When amorphous La58Hf42 oxynitride with 30% N is calculated with r²SCAN+rVV10 (remark: a learned potential made the glass), the density is 7.440 g/cm³, the Young's modulus is 99.9 GPa, the mean coordination of the cations is 5.96, the mean bond length is 2.340 Å and the formation energy is -3.07 eV/atom.
We ran r²SCAN+rVV10 on amorphous silicon titanium oxide (Si0.81Ti0.19O2) (remark: a learned potential made the glass) and found that its density is 2.448 g/cm³, its Young's modulus is 63.3 GPa, its mean coordination of the cations is 4.08, its mean bond length is 1.664 Å and its formation energy is -3.02 eV/atom.
We ran r²SCAN+rVV10 on amorphous Ge25Sb17As14Se44 (remark: a learned potential made the glass) and found that its density is 4.923 g/cm³, its Young's modulus is 26.1 GPa, its mean coordination is 2.87, its mean bond length is 2.524 Å and its formation energy is -0.0902 eV/atom.
When a-SnZnZrInOx (Sn:Zn:Zr:In = 51:29:11:9) is calculated with r²SCAN with HSE06's shift (remark: a learned potential made the glass), the calculated Tauc gap is 2.57 eV and the refractive index at 633 nm is 2.066.
We ran r²SCAN with HSE06's shift on amorphous Al47Hf39Si14 oxide (remark: a learned potential made the glass) and found that its calculated Tauc gap is 5.84 eV and its refractive index at 633 nm is 1.854.
When a-ZrAlSiOx (Zr:Al:Si = 63:24:13) is calculated with DFT-r2SCAN (remark: a learned potential made the glass), the static dielectric constant is 17.2.
We ran r²SCAN with HSE06's shift on amorphous Si57B33Al10 oxynitride with 16% N (remark: a learned potential made the glass) and found that its calculated Tauc gap is 5.89 eV and its refractive index at 633 nm is 1.521.
We ran r²SCAN+rVV10 on a-Si0.536C0.214N0.25:H (16 at.% H, density 2.093 g/cm³) (remark: a learned potential made the glass) and found that its Young's modulus is 114 GPa, its mean bond length is 1.882 Å, its formation energy is -0.256 eV/atom and its pressure is -3.4 GPa.
We ran DFT-r2SCAN on a-In-Sn-Zn-O (cation ratio In:Sn:Zn = 59:31:10) (remark: a learned potential made the glass) and found that its static dielectric constant is 17.2.
We ran DFT-r2SCAN on amorphous Ge35Sb29Se36 (remark: a learned potential made the glass) and found that its static dielectric constant is 29.0.
When amorphous C46Si22H18N14 at 2.382 g/cm³ is calculated with r²SCAN+rVV10 (remark: a learned potential made the glass), the Young's modulus is 192 GPa, the mean coordination is 3.47, the mean bond length is 1.699 Å, the formation energy is -0.0222 eV/atom and the pressure is -0.46 GPa.
We ran DFT-r2SCAN on a-In-Ga-Zn-O (cation ratio In:Ga:Zn = 57:32:11) (remark: a learned potential made the glass) and found that its static dielectric constant is 14.3.